SnHfSiGeO₈ (I4̄m2, No. 119) / MACE-MPA-0 (machine-learned potential) / Hill shear modulus 75.66 GPa / E_VRH 201.3 GPa / c11 349.1 GPa / c12 75.04 GPa / c13 137.4 GPa / c33 402.6 GPa
NbSi₂CGe₂ (P3m1, No. 156) / DFT-PBE (remark: doubtful: it includes the strain energy of another functional's geometry) / E_f 0.27 eV/atom